Q: What does r²SCAN+rVV10 give for K4In14Bi9 [R3m]?
A: The formation enthalpy is -0.18 eV/atom.

Q: What does r2SCAN meta-GGA give for tetragonal thorium monoselenide [P4/nmm]?
A: The room-temperature resistivity is 21.2 μΩ cm.

Task: estimate the an optimally tuned hybrid (PBE-based, with a spin-orbit correction) result for orthorhombic indium monosulfide.
Answer: calculated direct–fundamental bandgap difference (optimally tuned hybrid functional) 0.60 eV

Task: estimate the HSE06 hybrid DFT result for orthorhombic Cl4InK [Pnna].
Answer: calculated direct band gap 5.17 eV

Q: What does HSE06 hybrid DFT give for Cs2GeV2O8 [P-3]?
A: The calculated direct band gap is 4.88 eV.

Q: What does r2SCAN meta-GGA give for trigonal Cu3Na3OTe2 [P31m]?
A: The static relative permittivity is 14.5.

Q: What does r2SCAN meta-GGA give for monoclinic Na2O6TeZr [P21/c]?
A: The mass density is 5.04 g cm⁻³, the decomposition energy ΔEd (compound minus competing phases) is -33 meV atom⁻¹ and the E_coh is 4.96 eV/atom.

Task: estimate the r2SCAN meta-GGA result for tetragonal scandium niobate [I41/amd].
Answer: magnetization M 0.00 μB/atom

Task: estimate the r2SCAN meta-GGA result for elpasolite Cs2F6InK.
Answer: mass density 4.46 g cm⁻³, decomposition energy ΔEd (compound minus competing phases) -39 meV atom⁻¹ and E_coh 4.01 eV/atom

Q: What does a calculation of masses (PBEsol's bands fitted to HSE06's, without spin-orbit coupling) give for trigonal As2Mg2Sr [P-3m1]?
A: The n-type Fermi surface complexity factor Nv*K* from HSE06 is 7.0, the electron density-of-states effective mass (HSE06) is 1.33 m0, the HSE06 electron effective mass along the lightest direction is 0.26 m0, the largest principal electron effective mass (HSE06) is 1.79 m0, the HSE06 minimum direct CB1–CB2 splitting near the CBM is 1.39 eV and the assured HSE06 conduction-band complexity factor is 7.0.

Task: estimate the r²SCAN+rVV10 result for Cs6HTe2F [Fm-3m] (remark: without LO-TO splitting).
Answer: maximum zone-center phonon frequency (no LO-TO splitting) 730 cm-1

Q: What does r2SCAN meta-GGA give for tetragonal As2Fe2K [I4/mmm]?
A: The maximum magnetic moment on an individual atom is 2.86 μ_B, the saturation magnetization is 0.00 T and the unsigned degree of spin polarisation at EF is 0.0 %.

Q: What does r²SCAN, from the Fermi surface give for orthorhombic AsIn2Y5 [Amm2]?
A: The average Drude plasma frequency is 1.02 eV.

Task: estimate the DD-r²SCANH with spin-orbit coupling result for spinel magnesium orthogermanate.
Answer: calculated Eg 7.05 eV
In the lab, Mg2GeO4 (spinel, Fd-3m) shows an optical gap of 5.1 eV (film, spectroscopic ellipsometry).

Q: What does r2SCAN meta-GGA give for hexagonal BeCu4Li [P-6m2]?
A: The calculated Eg is 0.00 eV.

Task: estimate the r²SCAN+rVV10 result for monoclinic Cl5CuLi4 [C2/c].
Answer: calculated Eg 2.04 eV

Task: estimate the time-dependent LDA result for orthorhombic B4MoSc [Cmmm].
Answer: main EELS peak energy (TDDFT) 22.3 eV

Q: What does r2SCAN meta-GGA give for tetragonal magnesium nickel hydride [P41212]?
A: The formation enthalpy is -0.25 eV/atom.

Task: estimate the r²SCAN, of the electrons alone result for Rb3BiBr6 [P42/m].
Answer: optical birefringence 0.005 and optical index n 1.834

Q: What does PBEsol with the coupling to phonons give for cubic AlP2 [Pa-3]?
A: The Sommerfeld constant γ is 5.59 mJ/(mol K²).

Q: What does r²SCAN+rVV10 give for hexagonal BaNb3O6 [P-62m]?
A: The magnetization M is 0.00 μB/atom.

Q: What does DFT (PBEsol) give for tetragonal Co2HfSi2 [I4/mmm]?
A: The square-wire resistivity ρ (w = 8 nm, T = 300 K) is 15.7 μΩ cm.

Task: estimate the r2SCAN meta-GGA result for tetragonal sodium tetrafluoroborate [I41/a].
Answer: mass density 2.85 g cm⁻³ and E_coh 4.96 eV/atom
Experimentally, NaBF4 (ferruccite, Cmcm) has a density of 2.511 g/cm³ (calculated from X-ray cell).

Task: estimate the r²SCAN+rVV10 result for half-Heusler AsCdLi.
Answer: formation enthalpy -0.57 eV/atom